GGA-PBEsol gives Fe4Pd3Ni [I4/mmm] (-1.6% biaxial strain in the (001) plane) a near-Fermi-level density of states (DOS, window half-width ≈ 0.2 eV) of 0.632 states/eV per atom, a spin polarisation near the Fermi level of -46.55 %, a max. atomic spin moment m_s of 2.786 Bohr magnetons, a strain energy of 6.265 meV atom⁻¹ and an average in-plane stress (tensile positive) of -4.847 GPa.